DFT results

compound  symmetry  case  theory  remark  result
copper thallium indium telluride Cu2TlInTe4  C2  -  SevenNet-l3i5 (machine-learned potential)  -  formation energy referenced to the I-42d phases of CuInTe2 and CuTlTe2 -4.053 meV per atom
Bi2Sb2S3Se3  -  two-dimensional (2D) nanosheet  hybrid DFT (HSE06)  doubtful  E_vac − E_CBM 4.22 eV